Crystal; Space group; Method; Remark; net magnetic moment μ [μB per atom]
tetragonal Cr3SnN; P-4m2, no. 115; r²SCAN; the magnetic order is undecided; 0.00
cubic Ti3MnFe2N; F-43m, no. 216; r²SCAN; -; 0.68